DFT results

[r²SCAN] Fe solute atom at the [001] symmetric tilt Σ5 (310) grain boundary in face-centred cubic Cu, Cu substitutional site, 1.6 Å off the boundary plane, 1 solute/0.81 nm² (remark: this method missed its lab check): segregation energy ΔE_seg from a bulk Cu substitutional site (negative if bound) = -0.04 eV